TiAlCu3 (R-3m), 57% unlike-species pairs, R-3m ordering by BEEF-vdW (remark: doubtful: it includes the strain energy of another functional's geometry) -> energy relative to the R3m order with 57% unlike pairs -3.968 meV/atom